Simulation summary

beta-Ga2O3, C at the O position adjacent to Zn at the Ga position, q = +3, 4-coordinate Ga and 3-coordinate O sites, point group C1
functional: r²SCAN
mean distance from C to 3 O neighbours (for the defect's C): 1.290 Å
net spin moment: 0 μB

alpha-quartz SiO2 (P3221), C on Si's site next to interstitial Cu, charge +2, C1 symmetry
functional: PBEsol at r2SCAN's lattice
mean distance from C to 3 O neighbours (for the defect's C): 1.290 Å

monoclinic HfZrO4 (Pc, monoclinic), C at the O position adjacent to Sr at the Hf position, C1-symmetry defect of charge +4 at a 3-fold coordinated oxygen site, polar orthorhombic structure with alternating (001) layers of hafnium and zirconium
functional: RPBE at r2SCAN's lattice
remark: the structure changed as it relaxed
mean distance from C to 3 O neighbours (for the defect's C): 1.288 Å

α-Al2O3 (R-3c, rhombohedral), C at the Al position, C3-symmetric defect with net charge 0
functional: PBEsol at r2SCAN's lattice
mean distance from C to 3 O neighbours (for the defect's C): 1.402 Å

baddeleyite-type HfO2, C at the O position adjacent to Sr at the Hf position, q = +4, 3-coordinate O site, point group C1
functional: HSE06 at r2SCAN's lattice
mean distance from C to 3 O neighbours (for the defect's C): 1.278 Å